Calculated properties

| crystal | case | functional | Ba–O coordination distance for the bound carboxyl group [Å] | shortest Ba–O(aqua) bond length [Å] | longest Ba–O(H2O) bond [Å] |
|---|---|---|---|---|---|
| [Ba(C$_{2}$O$_{4}$)(H$_{2}$O)$_{8}$] in water | tricapped trigonal prismatic, singlet, ligand bound by 1 carboxyl O; ligand, in any protonation state: oxalate | B3LYP-D4/C-PCM with no outer waters | 2.772 | 2.820 | 2.974 |